transition-state theory on rev-vdW-DF2//r²SCAN+rVV10 predicts that the reaction HfCl4 → HfCl3* + Cl* on bare amorphous HfO2 surface (A = 1.19 nm², P = 10 Pa) (remark: this method missed its lab check on sticking probabilities; an unconfirmed saddle; one patch of a glass that a learned potential made; other bonds change too; the adsorbed molecule has a nearly broken bond; with estimated vibrations) has an Arrhenius activation energy at 250 °C, relative to the adsorbed state of 0.07 eV, a log10 k_fwd (k_fwd in s⁻¹, adsorbed reactant) at 250 °C of 12.5 and a log10(forward TOF / s⁻¹) at 250 °C, without the back reaction of 4.1.

ωB97M-V//ωB97X-D3(BJ) predicts that Cl⁻ production by DEA to gas-phase ScCl2Br with ScClBr as the neutral fragment (remark: not checked against measurements; unsure, as CCSD(T) disagrees) has a thermodynamic energy threshold E_thr at 0 K of 1.46 eV.

r2SCAN gives vacancy-mediated migration of Co in TiAlN2 (space group I41/amd) (alloy with ordered site occupancy, diffusing atom at a N lattice site, forming a pair with a missing N atom) (remark: this method missed its lab check; a lower path may be missing) an extrinsic diffusion activation energy (fixed vacancy concentration) of 2.46 eV.

DD-RSH-CAM gives a W-for-Y substitution in C-type yttrium sesquioxide (site 8a, first coordination shell 6 × O, average site–O distance 2.28 Å) (remark: spin-orbit coupling matters here, and is left out; less sure for a partly filled d or f shell; the carriers may be the host's own; a charge may not be stable; the host's gap may be too wide) a (0/−) level relative to the valence band maximum of 6.65 eV and a (0/−) level's depth below the conduction band minimum of 0.43 eV.

r2SCAN predicts that an In atom (bonded to 5 O and 1 H; to 6 O without the defect; 1.90 Å from the defect) at interstitial H (charge -1; as H on metal; nearest metals In at 1.9 Å, In at 1.9 Å, Ga at 2.8 Å, Ga at 2.8 Å and Zn at 3.2 Å) in amorphous InGaZnO4 (a-InGaZnO4) (remark: not checked against measurements; a learned potential made the glass; usually not the lowest form at this charge; includes a lasting rearrangement of the glass; without the cell's charged background, about 0.2 eV higher per unit of positive charge; with the core hole its sign may differ) has an initial-state indium 1s core-electron binding energy minus its mean value in the film without defects of -0.08 eV and an initial-state In 1s core-level binding energy shift relative to the same atom in the defect-free structure of 0.13 eV.

r²SCAN+rVV10 predicts that (Al, V) co-doped monoclinic HfO2 (P21/c) with 6.25% Al and 6.25% V on the cation sites (zero external stress, random alloy modelled by one Hf28Al2V2O64 SQS) (remark: not checked against measurements) has a bulk modulus K (VRH) of 198 GPa and an arithmetic mean of the Voigt and Reuss shear moduli of 90 GPa.

rev-vdW-DF2 gives Co(CO) adsorbed on Co/Si-terminated CoSi(100) precovered with 9.4 SiCl per nm² (1.17 nm² cell) (remark: the layer rearranges into a higher form than its reference, and a lower one may exist) a shortest Co–Si bond length between adsorbate and surface of 2.28 angstrom, a minimum Co-Co bond length between adsorbate and surface of 2.60 angstrom, a Co–C bond length in the adsorbate of 1.74 angstrom and a C–O bond length in the adsorbate of 1.16 angstrom.

HSE06 gives a Si dangling bond (backed by three Si, a centre of the Pb family) near the interface of HfO2/SiO2 bilayer on Si(110) (depth 0.9 Å in the Si, lower (110) face against SiO2, interface 4) (remark: one site in one model; this method failed its lab check) a (+1/0) charge transition level above the Si VBM of 0.19 eV, an EC − Et (+1/0, Si) of 0.94 eV, a +1/0 CTL referenced to the VBM of amorphous HfO2 of 2.77 eV, an Ec − E(+1/0), amorphous HfO2 of 2.78 eV, a +1/0 CTL referenced to the VBM of amorphous SiO2 of 3.78 eV and an Ec − E(+1/0), amorphous SiO2 of 3.69 eV.

LDA gives charge-compensated In-doped tetragonal HfO2 (P42/nmc) with In on 6.25% of cation sites and vacancies on 1.56% of O sites (epitaxial constraint: polar phase (111), biaxial strain +2%, orientation of lowest energy for this phase, 1 SQS, Hf30In2O63) (remark: not checked against measurements; the tetragonal cell is distorted, and is tetragonal only on average) a shortest lattice parameter of the pseudocubic cell of 5.039 angstrom, a median of the three pseudocubic lattice parameters of 5.059 angstrom and a longest cell edge in the pseudocubic setting of 5.159 angstrom.

optB88-vdW on rev-vdW-DF2 geometries predicts that an ordered monolayer of the alkene C14H28 (Si-H* + R-CH=CH2 → Si-CH2CH2R*, R = dodecyl) on H-passivated Si(111) surface with one H per top-layer Si (packing density 5.21 molecules/nm², 2 per supercell) (remark: this kind of calculation missed its lab check; such changes were mostly too negative) has a WF shift vs. uncoated substrate (flat-band vacuum-level step) of -0.91 eV.

ωB97X-D3(BJ) gives gaseous SnMe⁺ (singlet, cation of: methyltin) a tin–carbon distance of 2.110 angstrom.

LAK + Landauer transport gives the CsCl-type RhAl(110) / CsCl-type IrAl(110) junction (bottom → top, ε_max = 0.3%, close-packed rows ∥) (remark: the same calculation in r2SCAN missed its lab check on sharp joins of pure metals; an idealized interface) a Sharvin-corrected specific resistance of 2.45 fΩ m², an average electron reflection probability R from the lower RhAl side of 53.1 %, a mean electron reflection probability, upper IrAl side of 36.6 % and a ballistic Landauer conductance per unit area of 0.1832 ×10¹⁵ S/m².